r²SCAN, for the best-conducting or the mean polarisation run on GaPd2Mg2 (Immm) finished: energy of the lowest plasmon for the best-conducting or the mean polarisation = 11.43 eV
r²SCAN, for the best-conducting or the mean polarisation run on Cu2YGe2 (I4/mmm) (remark: above a zero of ε1 at 0.90 eV that is too damped to count) finished: energy of the lowest plasmon for the best-conducting or the mean polarisation = 15.96 eV
r²SCAN, for the best-conducting or the mean polarisation run on Zr3SiC (Cmcm) (remark: above a zero of ε1 at 1.30 eV that is too damped to count) finished: energy of the lowest plasmon for the best-conducting or the mean polarisation = 17.84 eV
r²SCAN, for the best-conducting or the mean polarisation run on YLa2O3 (P-3m1) (remark: above a zero of ε1 at 3.02 eV that is too damped to count) finished: energy of the lowest plasmon for the best-conducting or the mean polarisation = 13.65 eV
r²SCAN, for the best-conducting or the mean polarisation run on Ga8Se (I4/mmm) finished: energy of the lowest plasmon for the best-conducting or the mean polarisation = 13.91 eV
r²SCAN, for the best-conducting or the mean polarisation run on Ir6Sr5O18 (Im-3) (remark: above a zero of ε1 at 0.37 eV that is too damped to count) finished: energy of the lowest plasmon for the best-conducting or the mean polarisation = 23.99 eV
r²SCAN, for the best-conducting or the mean polarisation run on AlTa3C (Cmcm) (remark: above a zero of ε1 at 0.80 eV that is too damped to count) finished: energy of the lowest plasmon for the best-conducting or the mean polarisation = 21.23 eV
r²SCAN, for the best-conducting or the mean polarisation run on Pd8Se (I4/mmm) (remark: above a zero of ε1 at 0.70 eV that is too damped to count) finished: energy of the lowest plasmon for the best-conducting or the mean polarisation = 23.59 eV
r²SCAN, for the best-conducting or the mean polarisation run on LaCo5Ge3 (Cmcm) (remark: above a zero of ε1 at 3.43 eV that is too damped to count) finished: energy of the lowest plasmon for the best-conducting or the mean polarisation = 16.14 eV
r²SCAN, for the best-conducting or the mean polarisation run on Ti2ZrHfAs2 (I4mm) (remark: above a zero of ε1 at 1.26 eV that is too damped to count) finished: energy of the lowest plasmon for the best-conducting or the mean polarisation = 19.15 eV
r²SCAN, for the best-conducting or the mean polarisation run on Pd3S (Cmcm) (remark: above a zero of ε1 at 1.07 eV that is too damped to count) finished: energy of the lowest plasmon for the best-conducting or the mean polarisation = 17.19 eV
r²SCAN, for the best-conducting or the mean polarisation run on ZrSc3O (P4/mmm) (remark: above a zero of ε1 at 1.00 eV that is too damped to count) finished: energy of the lowest plasmon for the best-conducting or the mean polarisation = 7.73 eV